Computed values

Bi2STeCl2 in No. 156, Cl-site O (O_Cl) (site 1 of 2), 1 of 8 replaced / DFT-r2SCAN (remark: doubtful: the moment doesn't fit the electron count, so bands are partly filled on this k-mesh) / net spin moment of the cell: 0.778 μB / largest spin moment on one atom: 0.305 μB
intermetallic Ti3Ru (110) surface in No. 123, thickness t = 4.3 Å / DFT-HSE06 (remark: doubtful: it includes the strain energy of another functional's geometry) / surface energy: 2.05 J/m²
calcium yttrium sulfide (CaYS2) in No. 194, (11-20) facet, thickness t = 9.7 Å / DFT-PBEsol / density of states within about 0.2 eV of the Fermi level: 0.530 states/eV per atom
Ga2Al3N2P3 in P1, neutral Ga-on-Al antisite (site 2 of 3), 30-atom cell / WC / theoretical gap between filled and empty levels: 0.000 eV
lead tin sulfide (Pb3SnS4) in No. 31, S-site Se (Se_S) (site 2 of 3), 1 of 16 replaced / DFT-r2SCAN / lattice constant a: 11.92 Å / lattice constant b: 6.032 Å / lattice constant c: 5.978 Å / mean distance from the doped site to its 6 nearest neighbours: 3.042 Å / change in volume per atom: 0.561 %
ordered PbS0.5Se0.5 in No. 129 / DFT-r2SCAN / formation energy: -0.68 eV per atom
calcium tantalum platinum germanide (Ca2TaPt3Ge4) in No. 115, neutral Pt-site vacancy (V_Pt) (8-fold site), 30-atom host supercell / DFT-r2SCAN / density of states within about 0.4 eV of the Fermi level: 0.410 states/eV per atom
intermetallic IrIn3 (110) surface in No. 62, thickness t = 13.9 Å / r2SCAN+SOC / density of states within about 0.2 eV of the Fermi level: 0.365 states/eV per atom
Ti5Pt3 in Cmmm / EAM (force field) / bulk modulus: 136 GPa
intermetallic MnFe2Al in No. 139, Al-site Ni (Ni_Al), 1 of 8 replaced / DFT-PBEsol / lattice constant a: 3.950 Å / lattice constant c: 5.593 Å / mean distance from the doped site to its 8 nearest neighbours: 2.398 Å / change in volume per atom: -0.382 %
Ta2VC2 in R-3m, (11-20) surface, 4.6 Å film / HISS+SOC / theoretical band gap: 0.00 eV
MnNi6Al in P4/mmm / DFT-r2SCAN / density of states within about 0.4 eV of the Fermi level: 0.630 states/eV per atom / spin polarisation near the Fermi level: -35.47 % / largest spin moment on one atom: 3.600 μB
ordered PtS0.8SeTe0.2 in No. 156, Pt-site In (In_Pt) (site 3 of 5), 1 of 15 replaced / rVV10 / density of states within about 0.4 eV of the Fermi level: 0.298 states/eV per atom
Cd4ZnO5 in R3m, (11-20) surface, 3.5 Å film / DFT-HSE06 (remark: doubtful: it includes the strain energy of another functional's geometry) / surface energy: 0.54 J/m²
CaZnOS in P63mc / DFT-PBEsol / volume: 16.9 Å³ per atom
potassium hafnium hydride (K2HfH6) in No. 189 / DFT-HSE06 / lattice constant a: 6.342 Å / lattice constant c: 3.268 Å / density: 3.833 g/cm³ / mean distance to the nearest neighbour: 2.144 Å / shortest distance between two atoms: 1.954 Å